compound & space group & theory & result \\
\hline
HfTi2TaSi4 & Pmmm & r²SCAN & calculated band-gap energy 0.00 eV \\
MoTi$_3$ & Fm$\bar{3}$m, No. 225 & PBEsol & magnetic moment per atom 0.00 μ_B/atom \\